Computed values

[PW91] fluorite-type germanium dioxide (remark: doubtful: it includes the strain energy of another functional's geometry): energy relative to the Fd-3m structure = 469.0 meV/atom
[vdW-DF-C09] GeMgO2 in P3m1, trigonal: mean electron mass = 0.84 m_e
[DFT (PBE)] K2O6SbTa in P4/mmm, tetragonal: energy of formation = -2.09 eV/atom
[HSE06@PBE] Al2As4BGa in P-42m, tetragonal, biaxially strained by +2.4% in the (001) plane: calculated band gap = 0.93 eV